DFT results

Formula  Space group  Method  ΔE<sub>f</sub> [eV/atom]
Mn<sub>2</sub>SiSe<sub>4</sub>  Cmmm  HSE  -0.72
ZrTiGe  I4/mmm  SevenNet-l3i5 (machine-learned potential)  -0.77
Ag<sub>2</sub>Cu  P4/nmm  GGA-PBEsol  0.05
LiAg<sub>2</sub>Si  Fm-3m  GGA-PBEsol  -0.16